According to r²SCAN+U, V4O5(PO4)2 (No. 1) has an elastic constant (C11) of 169 GPa, an elastic constant (C12) of 75.9 GPa, an elastic constant (C13) of 64.4 GPa, an elastic constant (C22) of 225 GPa, an elastic constant (C23) of 69.7 GPa and an elastic constant (C33) of 267 GPa. According to DFT (r2SCAN), Sr2ScAg3Sn4 (No. 115) has an elastic constant (C11) of 76.3 GPa, an elastic constant (C12) of 46.2 GPa, an elastic constant (C13) of 41.7 GPa, an elastic constant (C33) of 101 GPa, an elastic constant (C44) of 25.1 GPa and an elastic constant (C66) of 28.2 GPa. At the DFT (r2SCAN) level, Ca2IrN2 (I4/mmm) shows an elastic constant (C11) of 141 GPa, an elastic constant (C12) of 50.2 GPa, an elastic constant (C13) of 52.2 GPa, an elastic constant (C33) of 275 GPa, an elastic constant (C44) of 45.8 GPa and an elastic constant (C66) of 62.6 GPa. According to DFT (r2SCAN), Sr3Mn2N4 (No. 52) has an elastic constant (C11) of 173 GPa, an elastic constant (C12) of 50.7 GPa, an elastic constant (C13) of 64.8 GPa, an elastic constant (C22) of 182 GPa, an elastic constant (C23) of 28.3 GPa and an elastic constant (C33) of 157 GPa. According to r²SCAN+U+rVV10, MgV8O20 (No. 6) has an elastic constant (C46) of -0.9 GPa. At the r²SCAN+rVV10 level, FeIn2Te3Se (No. 1) shows an elastic constant (C11) of 40.4 GPa, an elastic constant (C12) of 24.5 GPa, an elastic constant (C13) of 25.2 GPa, an elastic constant (C22) of 45.3 GPa, an elastic constant (C23) of 23.9 GPa and an elastic constant (C33) of 41.2 GPa. At the r²SCAN+rVV10 level, Au2In2Se3S (C2) shows an elastic constant (C11) of 37.3 GPa, an elastic constant (C12) of 29.0 GPa, an elastic constant (C13) of 16.3 GPa, an elastic constant (C22) of 51.8 GPa, an elastic constant (C23) of 27.0 GPa and an elastic constant (C33) of 57.5 GPa. At the DFT (r2SCAN) level, Y2AgP2O (No. 12) shows an elastic constant (C11) of 122 GPa, an elastic constant (C12) of 59.2 GPa, an elastic constant (C13) of 50.7 GPa, an elastic constant (C22) of 180 GPa, an elastic constant (C23) of 74.6 GPa and an elastic constant (C33) of 217 GPa. According to r²SCAN+rVV10, C6H10O5 (C2) has an elastic constant (C46) of 0.0 GPa. At the DFT (r2SCAN) level, Ba3Ti2O7 (Fmm2) shows an elastic constant (C44) of 53.4 GPa, an elastic constant (C55) of 27.5 GPa and an elastic constant (C66) of 53.9 GPa. According to r²SCAN+U, Ni2VO3(PO4) (No. 8) has an elastic constant (C11) of 232 GPa, an elastic constant (C12) of 81.9 GPa, an elastic constant (C13) of 103 GPa, an elastic constant (C22) of 190 GPa, an elastic constant (C23) of 117 GPa and an elastic constant (C33) of 214 GPa. According to DFT (r2SCAN), La3Al2Ge4 (No. 12) has an elastic constant (C11) of 115 GPa, an elastic constant (C12) of 68.9 GPa, an elastic constant (C13) of 24.5 GPa, an elastic constant (C22) of 110 GPa, an elastic constant (C23) of 57.2 GPa and an elastic constant (C33) of 121 GPa.